α-cristobalite SiO2(101) with 4.9 single silanols per nm², band of the rock of CH3 bonded to Si (the 3rd highest in wavenumber of 3 such; one mode per cell) at the reacting site before the step O-SiMe3* + InMe3 → O-InMe2* + SiMe4 (earlier: SiMe3(NMe2) binds at O-H and loses NMe2 as HNMe2), 1.6 nm² cell
functional: r2SCAN+rVV10
remark: such values missed their lab check in r2SCAN+rVV10; less sure, as it couples to atoms that were held
harmonic frequency ω: 665 cm^-1
harmonic frequency of the deuterated isotopologue (D replacing H): 501 cm^-1